Simulation summary

Within evGW0@r²SCAN, ordered Rb0.5Cs0.25K0.25AgS [C2/m] is found to have a theoretical smallest direct gap of 1.269 eV.
Na2CdSnS4 [I-4] (+1.12% shear strain between [110] and [001]) was studied in OFR2 (remark: doubtful: the cell may not be fully relaxed), where its theoretical smallest direct gap equals 2.074 eV.
ordered Sn0.75Ge0.25Se [Pm] (-2.25% uniaxial strain along [010]) was studied in HSE06, where its theoretical smallest direct gap equals 1.509 eV.
InAl6P6As [R3m] (on the lattice of GaAl6P6As) was studied in r²SCAN, where its theoretical smallest direct gap equals 2.555 eV.